At the PBEsol level, neutral B(i) in Ta4Co3 (space group P6/mmm) (28-atom cell) shows a DOS within ~0.4 eV of E_F of 0.922 states/eV per atom.

At the r2SCAN+SOC level, neutral Si(Rh) in SrRh2SiAs (space group I4mm) (25-atom cell) shows a DOS within ~0.4 eV of E_F of 0.433 states/eV per atom.

According to PBEsol, Sr substituting for Nb in Nb3Ir (space group Pm-3n) (1 in 24) has a DOS within ~0.4 eV of E_F of 0.760 states/eV per atom.

At the r²SCAN level, CoNi5Zn6 (space group Cmmm) shows a DOS within ~0.4 eV of E_F of 0.423 states/eV per atom.

According to v2-sregTM, a neutral Nb-on-Ni antisite in NbCo4Ni (space group F-43m) (24-atom cell) has a DOS within ~0.4 eV of E_F of 1.236 states/eV per atom, a spin polarisation of the electronic states near the Fermi level of -36.08 % and a maximum local spin moment of 1.392 μB.

According to vdW-DF-cx, C(S) in Zr2PS2 (space group R-3m) (1 in 14) has a DOS within ~0.4 eV of E_F of 0.281 states/eV per atom.

According to PBEsol, a neutral Co-on-Ru antisite in VRuCoNi (space group Pmmm) (32-atom cell) has a DOS within ~0.4 eV of E_F of 0.952 states/eV per atom, a spin polarisation of the electronic states near the Fermi level of -5.86 %, a total spin moment m_s of the cell of 5.581 μB and a maximum local spin moment of 0.761 μB.

According to PBEsol, neutral V(Se) (site 2 of 2) in Y6SiAs2Se3 (space group C2/m) (36-atom cell) has a DOS within ~0.4 eV of E_F of 0.310 states/eV per atom.

At the HSE06 level, Zr(In) in InBi (indium monobismuthide) (space group P4/nmm) (1 in 16) (remark: doubtful: it relaxed to a cell whose proportions differ from the given one's by over 8%) shows a DOS within ~0.4 eV of E_F of 0.263 states/eV per atom.

According to r²SCAN, Ta2Ni3PdAu2 (space group C222) has a DOS within ~0.4 eV of E_F of 0.711 states/eV per atom, a Hill shear modulus of 59.59 GPa, an E_Hill of 164.3 GPa, a ΔE_mix vs. I4/mmm TaPd2Au and I4/mmm TaNi2Au of 32.33 meV atom⁻¹, a polycrystalline Poisson's ratio ν (Hill average) of 0.378 and a longitudinal wave velocity of the polycrystalline aggregate of 4.496 km s⁻¹.

At the AM05 level, Ag3AsSe4 (space group P-43m) shows a DOS within ~0.4 eV of E_F of 0.431 states/eV per atom.

At the optB88-vdW level, Sc6RuBi2 (space group P-62m) shows a DOS within ~0.4 eV of E_F of 1.048 states/eV per atom.